Simulation summary

gas-phase reaction BMe2(O2CH) → BHMe2 + CO2; ωB97M(2)//PBE0-D3(BJ) (remark: not checked against measurements); enthalpy of activation at 298 K (one step): 143.7 kJ mol⁻¹